Simulation summary

Task: estimate the r²SCAN+rVV10 result for NH2 adsorbed on bare Ru(10-10) (coverage 1.09 per nm², intact).
Answer: shortest N(adsorbate)-Ru(surface) bond length 2.09 Å and maximum adsorption-induced N–H bond length change -0.012 Å